First-principles data

We ran HISS on S on Si's site next to interstitial Ni in diamond cubic Si (Fd-3m) (net spin 1 μB at charge +1 and 0 μB at charge 0, in a metastable form at charge +1) (remark: it has rearranged away from the named sites) and found that its generalised configuration coordinate offset ΔQ between the +1 and 0 charge states is 2.79 amu^½ Å and its peak atomic displacement for the +1/0 charge-state pair is 0.28 Å.

When the gas-phase reaction ReF6 + NH3 → ReF5(NH2) + HF is calculated with PBE0-D3(BJ) (remark: not checked against measurements; spin-orbit coupling is treated only roughly), the reaction enthalpy at 298 K is -23.0 kJ mol⁻¹ and the ΔS(298 K, 1 bar) for the reaction is -4 J/(mol K).

We ran ωB97M-V//ωB97X-D3(BJ) on gaseous MoCl2Br⁺ (triplet, cation of: bromodichloromolybdenum) (remark: the singlet is spin-contaminated, so the true gap is probably about twice this) and found that its E(singlet) − E(triplet) is 0.23 eV.

When the gas-phase ion-pair formation e⁻ + Ge(OH)(acac) → Ge(acac)⁺ + OH⁻ + e⁻ (acac: acetylacetonato) is calculated with PBE0-D3(BJ)//ωB97X-D3(BJ) (remark: not checked against measurements), the thermodynamic threshold (T = 0 K) is 8.16 eV.

We ran HSE06 ΔSCF on r2SCAN+rVV10 geometries on a surface Zn atom (bonded to 3 O, and to Cl of the adsorbate; 0.9 Å below the adsorbate-free surface's top heavy atom) beside intact adsorbed TaCl5 on amorphous InGaZnO4 with a surface OH density of 6.9 nm⁻² (coverage 0.86 × 10¹⁴ cm⁻²) (remark: its lab check passed, but had no case like this; one small patch, and a learned potential made the glass; the surface is metastable, as it has a lower form; at best metastable, as a reacted form is lower; a bond of the surface opens) and found that its binding energy offset of the zinc 2p3/2 photoemission peak from the substrate's own peak is 0.46 eV.

When splitting of OCCHCO* into co-products CHCO* and CO* on the (10-11) face of ruthenium is calculated with harmonic transition-state theory on r2SCAN+rVV10//rev-vdW-DF2 (remark: the same calculation in rev-vdW-DF2 missed its lab check on barriers), the lg(k_fwd/s⁻¹) at 200 °C is 3.0, the lg(k_fwd/s⁻¹) at 300 °C is 4.9, the lg(k_fwd/s⁻¹) at 400 °C is 6.3 and the log10 of the reverse rate constant in s⁻¹ at 300 °C, per site at unit coverages is -0.4.

When an O atom (bonded to 1 Ga and 3 Zn at 1.86 to 2.10 Å) in amorphous indium gallium zinc oxide with an atomic ratio of In:Ga:Zn = 1:1:4 (sample 2, generated by quenching, no defect introduced) is calculated with r2SCAN with semicore states (remark: such values missed their lab check; a learned potential made the glass; the sign means little, as η is near 1), the ¹⁷O quadrupole coupling constant (C_Q) is -2.77 MHz.

We ran LAK + Boltzmann transport with a constant mean free path on Cd2Hg (I4/mmm, #139) (r²SCAN geometry) (remark: not checked against measurements) and found that its orbital MR (B ⊥ I, Bλ = 100 T nm, three-axis average) is 2.3 %, its orbital MR (B ⊥ I, Bλ = 1000 T nm, three-axis average) is 46 %, its orbital magnetoresistance with field parallel to current (average of three axes, B times mean free path = 100 T nm) is 1.6 % and its orbital magnetoresistance with field parallel to current (average of three axes, B times mean free path = 1000 T nm) is 24 %.

When the recoil ejection of TiO from the surface of initially bare TiN(100), then modified (N replaced by 2 O: 2.8 per nm²) (kick along the outward normal to the group TiO as a whole, which has 3 Ti-N and 2 Ti-O bonds to the surface and whose Ti lies 1.64 Å below the highest atom, 0.71 nm² cell at 0 K, one trajectory after a recoil of 6.981 eV) is calculated with r2SCAN molecular dynamics, the backward pull on the TiO unit 13.03 fs into the trajectory is 3.29 eV/Å, the backward pull on the TiO unit 24.05 fs into the trajectory is 3.57 eV/Å, the backward pull on the TiO unit 40.03 fs into the trajectory is 2.93 eV/Å, the backward pull on the TiO unit 59.68 fs into the trajectory is 1.63 eV/Å, the backward pull on the TiO unit 84.94 fs into the trajectory is 0.80 eV/Å and the backward pull on the TiO unit 115.82 fs into the trajectory is 0.45 eV/Å.

We ran r2SCAN ΔSCF on a Ti-for-Si substitution adjacent to H in an interstitial position in β-Si3N4 (charge +1, atom: N with 1 H at 1.07 Å, 2 Si at 1.78 to 1.79 Å and 1 Ti at 2.00 Å, 1.1 Å from the defect) (remark: such values missed their lab check) and found that its N 1s core-level shift relative to the same site in the perfect crystal is 1.60 eV, its N 1s binding energy minus its site-averaged value in the defect-free lattice is 1.30 eV, its initial-state term of ΔEB(N 1s) (defective minus perfect crystal, same site) is 1.70 eV and its final-state contribution to the N 1s core-level shift relative to the same site in the perfect crystal is -0.10 eV.

We ran HSE06-D3(BJ)//r2SCAN+rVV10 on the reaction Y(NMe2)2* + F* + Ga(NMe2)3(g) → Y(NMe2)3* + GaF(NMe2)2(g) at a top Y atom (originally bonded to 8 F) on YF3 (010) (1.66 nm² supercell) (remark: not checked against measurements; a state may be metastable) and found that its ligand uptake energy (negative = exothermic) is 2.63 eV.

We ran DD-PBE0 on a substitutional nitrogen impurity (N_O) in an amorphous oxide of In and Zn in the atomic ratio 2:1 (where the host O had one 2.09 Å bond to Zn and three bonds to In of 2.15, 2.17 and 2.21 Å) (remark: a learned potential made the glass; not checked against measurements, and a related check on crystals missed; one site in one model) and found that its O vacancy filling energy relative to ½N2 (q = +2 empty, q = -1 filled, EF at the CBM, negative if exothermic) is 0.44 eV.

When a Zn atom (bonded to 3 O and 1 H; to 4 O without the defect; 1.72 Å from the defect) at an O vacancy holding two H (charge 0; as two H on metals; the missing O was bonded to 1 In, 1 Ga and 2 Zn; nearest metals Zn at 2.0 Å, Zn at 2.0 Å, Ga at 2.5 Å, In at 2.8 Å and Zn at 3.1 Å) in amorphous indium gallium zinc oxide with an atomic ratio of In:Ga:Zn = 2:1:2 is calculated with LAK on r2SCAN geometries (remark: such values missed their lab check; a learned potential made the glass; includes a lasting rearrangement of the glass), the ⁶⁷Zn NMR quadrupolar coupling parameter C_Q is -14.7 MHz.

When cyclo[C(CHCH)CCCHCHCH]* → cyclo[C(CHC)CCCHCHCH]* + H* on Mo(321) is calculated with optB88-vdW//rev-vdW-DF2 (remark: not checked against measurements), the reaction energy for separately adsorbed reactants and products is -0.52 eV.

When N on O's site with added F near the interface of amorphous Al2O3 on amorphous InGaZnO4 (0.2 Å into the amorphous InGaZnO4 from interface 1) is calculated with HSE (remark: one site in one model), the integrated spin density in charge state -2 is 0.00 Bohr magnetons.

When cyclo[C(CH3)CH2CH2CH2CH]* → cyclo[C(CH3)CH2CH2CHCH]* + H* on Ir(111) is calculated with harmonic transition-state theory on rev-vdW-DF2 (remark: this method missed its lab check on barriers), the lg(k_fwd/s⁻¹) at 200 °C is 9.5, the lg(k_fwd/s⁻¹) at 300 °C is 10.2, the lg(k_fwd/s⁻¹) at 400 °C is 10.7, the log10 of the reverse rate constant in s⁻¹ at 300 °C, per site at unit coverages is 6.0 and the log10 of the fraction of gas-phase collisions with the surface that lead to reaction at 300 °C is 0.0.

We ran DD-PBE0 on Cl on O's site in amorphous In-Ga-Zn oxide (In:Ga:Zn = 2:2:1) (at an O site originally bonded to In at 2.21 Å, In at 2.23 Å, In at 2.29 Å, In at 2.44 Å) (remark: a learned potential made the glass; not checked against measurements; one site in one model) and found that its (+/-) defect level below the bottom of the conduction band is -0.24 eV.

We ran r2SCAN-D4//ωB97X-D3(BJ) on the gas-phase dissociative ionization e⁻ + SiF2(NHMe) → SiF2 + NHMe⁺ (rearranged) + 2 e⁻ (remark: not checked against measurements) and found that its thermodynamic threshold (T = 0 K) is 8.62 eV.

We ran r²SCAN on Mg-doped wurtzite ZnO with Mg on 33.3% of cation sites ((0001) thin film under +2% biaxial strain, one quasirandom Zn32Mg16O48 supercell) (remark: not checked against measurements) and found that its ε⊥(0) relative to c at fixed strain is 7.65 and its static dielectric tensor component ε33 at fixed strain is 9.01.

When AlMe3 adsorbed on fluorinated hexagonal La2O3(0001), with 15.0 F per nm² (coverage 0.83 × 10¹⁴ cm⁻², molecular state) is calculated with RPBE-D3//r2SCAN+rVV10 (remark: not checked against measurements; one of several forms of this termination; counts from the monomer, though the vapour can be largely dimers; the surface is metastable, as it has a lower form), the adsorption energy (negative if bound) is -0.99 eV.

When an O atom (neighbours Ga at 1.86 Å (which has 3 O), Ga at 1.91 Å (4 O), In at 2.11 Å (5 O); 2.32 Å from the defect) at an O vacancy (charge +1; the missing O was bonded to 1 In, 1 Ga and 1 Zn; nearest metals Ga at 1.7 Å, Zn at 2.0 Å, In at 2.5 Å, Ga at 3.1 Å and In at 3.5 Å) in amorphous indium gallium zinc oxide with an atomic ratio of In:Ga:Zn = 1:3:2 is calculated with r²SCAN (remark: a learned potential made the glass; this form is never the stable one in HSE06), the s-projected atomic spin population (PAW sphere) is 0.008 electrons and the l = 1 projected spin population in the atom's PAW augmentation sphere is 0.046 electrons.

When CH3(ads) → CH2(ads) + H(ads) on Si-terminated IrSi(011) (axes b < a < c) is calculated with RPBE//rev-vdW-DF2, the activation energy from the adsorbed reactant is 1.27 eV.

We ran DD-RSH-CAM on a Nb-for-Ti substitution in rutile TiO2 (P42/mnm, #136) (remark: this method missed its lab check on levels) and found that its full width at half maximum of the emission band at room temperature for hole capture at charge 0 is 0.71 eV.

We ran DD-RSH-CAM on Ga on Si's site in Si2CN4 (Aea2) (remark: this method missed its lab check on levels) and found that its zero-phonon transition energy for electron capture by the q = 0 defect is 5.87 eV, its E_rel (e⁻ capture at q = 0) is 0.85 eV, its average phonon energy for electron capture in charge state 0 is 82 meV, its lower limit of the Huang-Rhys parameter for electron capture at q = 0 is 10.4, its classical energy barrier to non-radiative electron capture by the defect in charge state 0 is 7.37 eV and its PL peak position for radiative electron capture by the 0 charge state is 5.02 eV.